crystal & symmetry & functional & theoretical direct gap Eg,dir [eV] & lab value \\
\hline
Nb2O5 & I4/mmm & HSE06@PBE & 2.907 & Nb2O5 (orthorhombic, Pbam): band gap 3.5 eV \\
orthorhombic CdZnBr2I2 & Pmm2 & HSE06@PBE & 3.004 & - \\
In2Si2O7 & C2/m & HSE06@PBE & 4.440 & - \\
orthorhombic Mg3Zn5O8 & Amm2 & HSE06@PBE & 3.344 & - \\
Ba2TiSnO6 & Fm-3m & DFT-PBE & 2.719 & - \\
CuPt-ordered GaAlAs2 & - & RPBE+D3 & 0.881 & - \\
Mg2SiO4 & P-3m1 & DFT-HSE06 & 4.566 & Mg2SiO4 (forsterite, Pnma): band gap 8.7 eV (300 K, normal-incidence specular reflectance) \\
LiBiO3 & R-3c & GW (G0W0@PBE) & 1.257 & LiBiO3 (Pccn): optical gap 1.8 eV (diffuse reflectance) \\
trigonal HfSi7C8 & P3m1 & HSE06@PBE & 2.129 & - \\
rhombohedral PbCaTi2O6 & R3m & DFT-HSE06 & 3.903 & - \\
wurtzite LiCl & - & PBE+D3 & 6.000 & LiCl (NaCl structure, Fm-3m): band gap 9.4 eV \\
monoclinic AlBN2 & Pm & rev-vdW-DF2 & 3.066 & - \\